crystal; case; method; remark; result
MoBr4(a) → MoBr3(a) + Br(a) on the Mo(110) surface with a preadsorbed iodine density of 5.3 atoms/nm²; cell cross-section 1.12 nm^2; rev-vdW-DF2; "this method missed its lab check on clean surfaces' barriers; the layer rearranges into a higher form than its reference, and a lower one may exist; the barrier may be too high, as the path starts above the reactants' lowest state; the barrier may be too low, as DFT didn't follow the whole path"; "activation barrier from the adsorbed reactant 1.25 eV; reverse activation barrier from the separately adsorbed products 2.00 eV"
CH3 transfer from adsorbed Si(CH3)(OC(CF3)(CHC(CF3)(O))) to the Ir(111) surface leaving adsorbed SiOC(CF3)(CHC(CF3)(O)); -; optB88-vdW//rev-vdW-DF2; the same calculation in rev-vdW-DF2 missed its lab check; activation barrier from the adsorbed reactant 1.31 eV
the reaction Ru(EtCp)(dmpd)* → Ru(dmpd)* + (EtCp)* on Ru(0001) precovered with 0.6 dmpd per nm²; 1.59 nm² cell, dmpd: 2,4-dimethylpentadienyl; r²SCAN+rVV10//rev-vdW-DF2; "the same calculation in rev-vdW-DF2 missed its lab check on clean surfaces' barriers; DFT didn't follow the whole path; the saddle is mainly another motion than the bond's breaking"; activation barrier from the adsorbed reactant 1.32 eV
the reaction CH3CH2I* → CH3CHI* + H* on Rh(111); -; rev-vdW-DF2; "this method missed its lab check; only an estimate, as no saddle converged; further bonds break past the saddle; the top lies below the separated reactants or products"; "activation barrier from the adsorbed reactant 0.34 eV; energy of the transition state relative to the gas-phase reactant -0.99 eV"